DFT results

| compound | space group | case | method | electron effective mass [m0] |
|---|---|---|---|---|
| GeSi$_{5}$ | P3m1, No. 156 | +2% biaxial strain in the (0001) plane, other dimensions held | GFN1-xTB (tight binding) | 0.33 |